- MeSO3H adsorbed on bare Co(0001), molecular adsorbate, areal density 1.19 nm⁻²: vdW-DF2 (remark: at best metastable, as a reacted form is lower in r2SCAN+rVV10) shortest interfacial O-Co bond, adsorbate O to substrate Co 2.31 angstrom